Calculated properties

With r2SCAN, we obtain for monoclinic P21/c Hf0.5Zr0.5O2 co-doped with Mg (6.25%) and Nb (12.5%) on the cation sublattice (stress-free, one quasi-random Hf13Zr13Nb4Mg2O64 cell) (remark: not checked against measurements) a calculated VBM–CBM gap (counting any defect levels) of 3.47 eV. Calculations on interstitial oxygen near the 4H-SiC(0001)/Al2O3 interface (0.4 Å into the amorphous Al2O3 from interface 2, the C face, (000-1), of 4H-SiC against Al2O3, bonded to 3 Si at charge +2, bonded to 2 Al + 1 C at charge -2) with HISS (remark: one site in one model; includes a wider rearrangement of the stack; the defect moves or rebonds away from this site; its depth differs with its charge; the same calculation in HSE06 missed its lab check) yield an ε(+2/-2) − E_VBM, 4H-SiC of 1.51 eV. With PBEsol on r2SCAN geometries, we obtain for an extra Pd atom in amorphous Cu50Ta50 (relaxed from the largest voids, mean over sites) (remark: the same calculation in r2SCAN missed its lab check; a learned potential made the glass; single hops understate the barrier to diffusion) a min Em (single hop) of 1.34 eV. Calculations on a silicon atom occupying an aluminum lattice site in rhombohedral LAO in R-3c, rhombohedral (charge +1, S6 symmetry, atom: the defect's Si, with 6 O as neighbours) with r2SCAN yield a highest single-atom vibrational wavenumber with all other atoms frozen of 488 cm^-1, an Einstein wavenumber along the intermediate principal axis (all other atoms fixed) of 487 cm^-1 and a lowest principal Einstein frequency of the atom with the rest of the lattice held fixed of 485 cm^-1. With r2SCAN, we obtain for an O atom (bonded to 3 In and 1 Ga; 3.93 Å from the defect) at an O vacancy with one H 2.6 Å away (charge -1; as H on metal; the missing O was bonded to 3 In; the metals nearest to the vacant site are In at 1.9 Å, In at 2.2 Å, In at 2.3 Å, In at 2.9 Å and Zn at 3.2 Å) in amorphous In-Ga-Zn oxide (In:Ga:Zn = 10:1:1) (remark: not checked against measurements; a learned potential made the glass; it may ionize in a larger cell; metals trap two of the electrons, and in HSE06 such forms are almost never as stable as charge +1; without the cell's charged background, about 0.2 eV higher per unit of positive charge; with the core hole its sign may differ) a ΔEB(O 1s, initial state) with respect to the pristine-film O average of 0.41 eV and an O 1s binding energy shift in the initial-state approximation, relative to the same atom without the defect of 0.06 eV. Calculations on manganese on a lattice site in alpha-germanium (at the measured lattice, charge -2, spin 5/2, about Td symmetry, nucleus: Ge with 4 Ge at 2.44 to 2.45 Å, 8.0 Å from the atom with the most spin, mean of 12 alike) with DD-PBE0 on HSE06 geometries (remark: the isotropic part lacks core polarization) yield a ⁷³Ge Fermi contact hyperfine interaction of -0.94 MHz and a b(⁷³Ge) (hyperfine tensor with A∥ = a + 2b) of -0.04 MHz. With HSE06, we obtain for interstitial H in amorphous In-Sc oxide (In:Sc = 5:1) (mean over sites, Fermi level at the conduction band minimum, against ½H2) (remark: a learned potential made the glass; not checked against measurements) a formation energy at charge +1 of -0.85 eV and a formation energy E_f of the -1 charge state (-1 state restricted to the hydride) of 1.17 eV. Calculations on the band of the Al-O stretch of O bonded to Al and Hf (mixed with the Hf-O stretch of O bonded to Al and Hf; one mode per cell) at the reacting site after the step O-H* + HfCl4 → O-HfCl3* + HCl on (10-10) surface of AlN with one OH group bonded to each outermost aluminum and one hydrogen atom to each outermost nitrogen (0.9 nm² cell) with HSE06-D3(BJ) (remark: the product may have lower forms) yield a mean length of the bonds involved in the stretch of 1.725 Å. With LAK on r2SCAN geometries, we obtain for Pmc2₁ MgZnO2 with an Mo-for-Zn substitution level of 3.12% (6.6×10²⁰ cm⁻³) (ordered alloy, periodic array of neutral dopants, at the undoped r2SCAN lattice, site symmetry 1, no spin-orbit coupling) (remark: not checked against measurements; another form is close in energy, and other methods may prefer it) a calculated second-lowest majority-spin in-gap impurity band, mean energy above the VBM of 2.56 eV, a calculated second-lowest majority-spin in-gap impurity band bottom above the VBM of 2.53 eV, a calculated top edge of the second-lowest spin-majority impurity band in the band gap relative to the valence band maximum of 2.57 eV, a filling of the second-lowest majority-spin impurity band in the gap of 100 %, a Mo site projection of the second-lowest spin-majority in-gap defect band of 69 % and a projection of the second-lowest majority-spin in-gap impurity band onto the atoms adjacent to Mo of 22 %. Calculations on a zinc–oxygen divacancy in B4 zinc oxide (net spin 1 μB at charge +1 and 0 μB at charge 0) with r2SCAN + one-dimensional multiphonon theory with HSE06 coupling (remark: one charge would lose its carrier to a band; other routes probably dominate; such values missed their lab check badly, and real capture can be far faster) yield an electron trapping cross-section at 300 K, direct multiphonon mechanism, trap charge +1 before capture of 4.5e-22 cm². With DD-PBE0 on HSE06 geometries, we obtain for a defect pair of oxygen on a lattice site and nitrogen on a lattice site in cubic diamond (carbon) (charge 0, spin 1/2, about Cs symmetry, nucleus: O with 2 C at 1.39 Å, part of the defect, 2.01 Å from the atom with the most spin) an isotropic hyperfine parameter a for ¹⁷O of -214 MHz, an axial component of the ¹⁷O hyperfine tensor, (A∥ − A_iso)/2 of -14.8 MHz, a ¹⁷O nuclear quadrupole coupling e²Qq/h of -12.8 MHz and a spin density integrated over the atom's Voronoi cell of 0.103 electrons. Calculations on a freestanding HfO2 membrane with (001) faces and 2 cation layers, derived from the polar oIII polymorph (Pca2_1) (polar axis c, with 2 H2O taken up on each face per 26 Å² cell) with r2SCAN+rVV10 (remark: not checked against measurements; it may have no barrier to the lower form; only metastable) yield a mid-film polar off-centering as a proportion of bulk, measured along the bulk off-centering direction of 28 %, a mid-film cation–anion polar displacement (in-plane magnitude) of 0.056 Å and a relative cation–anion displacement at the centre of the film (positive for cations shifted towards the positive surface) of 0.081 Å. With optB88-vdW//rev-vdW-DF2, we obtain for the decomposition of HI* to H* and I* on the (10-12) surface of TaSi2, Si-terminated and precovered with 6.5 I per nm² (1.53 nm² cell) (remark: the same calculation in rev-vdW-DF2 missed its lab check on clean surfaces' barriers; the barrier may be too high, as the path starts above the reactants' lowest state; the layer rearranges into a higher form than its reference, and a lower one may exist; the search may have missed a lower arrangement of the layer) a transition-state energy referenced to the vapor-phase reactant of 0.81 eV and a ΔETS relative to the clean surface (gas-phase reference for both) of 1.14 eV. Calculations on an O atom (bonded to 2 In, 1 Ga and 1 Zn; 3.12 Å from the defect) at interstitial H (charge -1; as H on metal; nearest metals Zn at 1.8 Å, In at 2.0 Å, Zn at 2.0 Å, Ga at 3.1 Å and Zn at 3.6 Å) in amorphous In-Ga-Zn oxide (In:Ga:Zn = 1:3:2) with r2SCAN (remark: not checked against measurements; a learned potential made the glass; usually not the lowest form at this charge; includes a lasting rearrangement of the glass; without the cell's charged background, about 0.2 eV higher per unit of positive charge; with the core hole its sign may differ) yield a ΔEB(O 1s, initial state) with respect to the pristine-film O average of 0.25 eV and an O 1s binding energy shift in the initial-state approximation, relative to the same atom without the defect of 0.03 eV. Calculations on a defect pair of a germanium vacancy and a silicon atom occupying a germanium lattice site in rutile germania (charge -3, spin 1/2, about C1 symmetry, nucleus: Ge with 6 O at 1.86 to 1.91 Å, 4.37 Å from the atom with the most spin) with DD-PBE0 on HSE06 geometries (remark: the isotropic part lacks core polarization) yield a ⁷³Ge Fermi contact hyperfine interaction of 0.72 MHz and a b(⁷³Ge) (hyperfine tensor with A∥ = a + 2b) of -0.03 MHz. With harmonic transition-state theory on r2SCAN+rVV10//rev-vdW-DF2, we obtain for the reaction CHC* → C2* + H* on Ir(100) (remark: the same calculation in rev-vdW-DF2 missed its lab check on barriers) a log10 kf(200 °C) in s⁻¹ of -0.4, a log10 kf(300 °C) in s⁻¹ of 2.0, a log10 kf(400 °C) in s⁻¹ of 3.7 and a log10 of the reverse rate constant in s⁻¹ at 300 °C, per site at unit coverages of 7.1.